First-principles data

| Crystal | Space group | Theory | Calculated band gap with SOC [eV] |
|---|---|---|---|
| thallium actinium selenide TlAc3Se2 | #71 | HSE06 hybrid DFT | 0.00 |
| lanthanum magnesium iridium germanide La2MgIr4Ge3 | #115 | r2SCAN meta-GGA | 0.00 |
| palladium platinum boride Pd2PtB | #59 | r2SCAN meta-GGA | 0.00 |
| PbMnIn4S8 | R3m | r2SCAN meta-GGA | 0.00 |
| scandium copper tin silicide Sc3Cu4Sn2Si2 | #71 | r2SCAN meta-GGA | 0.00 |
| Cm2TeI2 | R-3m | r2SCAN+rVV10 | 0.00 |
| Sr-Pt-Zn compound Sr2Pt2Zn3 | #12 | r2SCAN meta-GGA | 0.00 |
| barium strontium lanthanum telluride Ba3SrLa2Te6 | #12 | HSE06 hybrid DFT | 0.00 |
| zirconium cobalt antimonide Zr5CoSb3 | #193 | r2SCAN meta-GGA | 0.00 |
| radium bismuth oxide Ra2BiO4 | #139 | r2SCAN meta-GGA | 0.00 |
| Ba2YSb2 | Ibam | r2SCAN+rVV10 | 0.00 |
| Ti-Ta-Nb compound Ti5Ta4Nb2 | #2 | r2SCAN meta-GGA | 0.00 |
| yttrium telluride Y2Te5 | #63 | HSE06 hybrid DFT | 0.00 |
| CaIrAl5 | P4/mmm | r2SCAN meta-GGA | 0.00 |
| Y-Ir-Au-Ga compound Y2IrAuGa4 | #38 | r2SCAN meta-GGA | 0.00 |
| Mn-Fe-Pt compound Mn2FePt5 | #65 | r2SCAN meta-GGA | 0.00 |
| W-Mo compound WMo3 | #166 | r2SCAN meta-GGA | 0.00 |
| MgTa6C3S6 | C2/m | r2SCAN meta-GGA | 0.00 |
| Hf-Pd-Pt compound HfPd5Pt6 | #10 | r2SCAN meta-GGA | 0.00 |
| Sr3Au2Si4 | C2/m | r2SCAN meta-GGA | 0.00 |
| La-Ir-Ga compound La3Ir2Ga2 | #57 | r2SCAN meta-GGA | 0.00 |
| Pd-Pt-Al compound Pd3Pt2Al | #65 | r2SCAN meta-GGA | 0.00 |
| PdPtAgBi | F-43m | HSE06 hybrid DFT | 0.00 |
| Pd-Cu-Sn compound PdCuSn | #107 | r2SCAN meta-GGA | 0.00 |